| Crystal | Symmetry | Functional | Result |
|---|---|---|---|
| GaIn<sub>3</sub>O<sub>6</sub> | Cmc2<sub>1</sub>, #36 | DFT (r2SCAN) | electrons per atom (filled shells, In 5s) 0.6; band centre from the valence band top (filled shells, In 5s) -4.94 eV; electrons per atom (filled shells, In 5p) 0.7; band centre from the valence band top (filled shells, In 5p) -3.18 eV; electrons per atom (filled shells, Ga 4s) 0.5; band centre from the valence band top (filled shells, Ga 4s) -5.60 eV |
| VZrAt<sub>6</sub> | P-31m, #162 | r2SCAN+rVV10 | hole mass (in the ab plane) 8.9 m_e; hole mass (along c) 8.5 m_e |